DFT results

When AgBi3S6 (space group P-1) is calculated with DFT-HSE06, the calculated band-gap energy is 0.00 eV.
We ran DFT-HSE06 on CaAg2Ge2 (space group I4/mmm) (under uniaxial strain of -1% in the [110] direction) and found that its calculated band-gap energy is 0.00 eV.